First-principles data

CsPbTlBr₆ (P312), (112̄0) face, 11.3 Å thick layer | PBEsol | electron affinity 4.88 eV
BaBePH (P3m1), (11-20) surface, 6.0 Å film | HISS | electron affinity 2.16 eV
AuAlS₂ (P4₂/m), (101) face, 4.2 Å thick layer | r2SCAN | electron affinity 3.92 eV
CsGeSbBr6 (P312), (11-20) surface, 10.8 Å film | PBEsol | electron affinity 3.86 eV
ordered InTe₀.₅S₀.₅ (Pmn2₁), (110) face, 6.3 Å thick layer | AM05 | electron affinity 3.65 eV
Sn₃Ge₃S₄Se₈, free-standing 2D crystal | LDA | electron affinity 5.75 eV
LaCrS₃ (Pnma), (001) face, 13.0 Å thick layer | HISS | electron affinity 3.89 eV
K₂Ag₂GeSe₄ (Fddd), (001) face, 10.7 Å thick layer | LDA | electron affinity 3.64 eV
ordered Sn₀.₂₅Ge₀.₇₅ (C2), (100) face, H-terminated 16.7 Å slab | PBEsol | electron affinity 4.01 eV
ordered CdS₀.₂Se₀.₄Te₀.₄ (Cm), (010) face, 8.8 Å thick layer | HISS | electron affinity 3.82 eV
Mg2SeTe (P3m1), (11-20) surface, 8.8 Å film | HSE06 | electron affinity 3.07 eV
MoTlOI4 (C2), sheet, 2 layers | TASK (remark: not the ground state) | electron affinity 5.09 eV
BiAsS₃ (Pnma), (010) face, 7.5 Å thick layer | LDA | electron affinity 4.27 eV
Mo4S5Se2Te, Cl substituting for Se (site 2 of 2) in a sheet, 1 in 8 | r2SCAN (remark: doubtful) | electron affinity 3.98 eV
ScAgSe2 (P212121), (100) surface, 7.9 Å film | HSE06 | electron affinity 3.63 eV
AgH3NBr (P21/m), (010) surface, 11.8 Å film | vdW-DF2 | electron affinity 3.35 eV